According to GLLB-SC, ordered Mg0.5Zn0.5Se (space group P-42_1m, No. 113) (2/2 superlattice) has a directional harmonic mean hole mass ⟨1/mh*⟩⁻¹ of 0.693 m0.

At the PBEsol+DMFT level, B2 rhodium aluminide (space group Pm-3m, No. 221) shows a maximum dynamically screened moment of a d shell in the paramagnetic state of 0.030 Bohr magnetons, a maximum instantaneous local moment of a d shell of 1.119 Bohr magnetons and a quasiparticle mass enhancement of 1.070.